Computed values

Hf (P63/mmc), Bi migration by the vacancy mechanism, on Hf's site, paired with a vacancy of Hf by r2SCAN => magnetic moment of Bi in the lowest-energy state 0 Bohr magnetons, relaxation volume in the lowest-energy state -6.3 Å^3, shortest Bi-Hf distance in the lowest-energy state 3.10 Å